Computed values

The band of the O-H stretch of weakly hydrogen-bonded OH bonded to Si (one mode per cell) at the reacting site before the step O-HfCl3* + H → O-HfCl2* + HCl (earlier: HfCl4 binds at O-H and loses Cl as HCl) on (101) surface of α-cristobalite SiO2 with 4.9 Q³ silanols/nm² (1.6 nm² cell) was studied in GGA-PBEsol (remark: not checked against measurements; rough, from few k-points), where its IR intensity per cell summed over both in-plane directions equals 220 km/mol.